Calculated properties

Calculations on CaNiSn [I41md] with r2SCAN yield a D_calc of 5.14 g/cm3, an energy relative to competing phases of 94 meV atom⁻¹, a cohesive energy of 3.74 eV per atom and a density of states at the Fermi level of 0.56 per eV per atom.
With rev-vdW-DF2, we obtain for SiHBr3·H2O [P1] a D_calc of 3.18 g/cm3.